[HSE06] NbW3C4 (space group Fmm2, #42) (remark: doubtful: it includes the strain energy of another functional's geometry): formation energy referenced to the P-6m2 phases of WC and NbC = 13.03 meV atom⁻¹
[MS2] NbWC2 (space group Imm2, #44) (remark: doubtful: it includes the strain energy of another functional's geometry): formation energy referenced to the P-6m2 phases of WC and NbC = 9.923 meV atom⁻¹